First-principles data

Q: What does r2SCAN+rVV10 give for monoclinic GdCBr in C2/m?
A: The mean Bader basin volume (Gd) is 16.6 Å³, the mean Bader basin volume (C) is 14.0 Å³ and the mean Bader basin volume (Br) is 35.6 Å³.

Task: estimate the r2SCAN+rVV10 result for tetragonal TaRb2Br5Cl in I4mm.
Answer: nearest neighbours (Ta–Cl) 2.36 Å, nearest neighbours (Ta–Br) 2.52 Å and nearest neighbours (Rb–Br) 3.64 Å

Task: estimate the r2SCAN+rVV10 result for monoclinic TcKCl3 in C2/c.
Answer: bulk over shear modulus 1.91, longitudinal sound speed 3.37 km/s, transverse sound speed 1.87 km/s, mean sound speed 2.08 km/s, Debye temperature 213 K and minimum lattice thermal conductivity 0.47 W/(m K)

Task: estimate the DFT (r2SCAN) result for tetragonal InTiRh2 in P4/mmm.
Answer: nearest neighbours (Rh–Ti) 2.63 Å and nearest neighbours (Rh–In) 2.86 Å